DFT results

formula & symmetry & case & theory & d(H···O) from the defect H to the closest acceptor it faces [Å] & bond length r(N–H) in the defect centre [Å] \\
\hline
polar orthorhombic HfO2 & Pca21, no. 29 & H–N defect pair (H_{i}–N_{O}), q = +2, 3-coordinate O site, point group C1 & RPBE at r2SCAN's lattice & 2.154 & 1.023 \\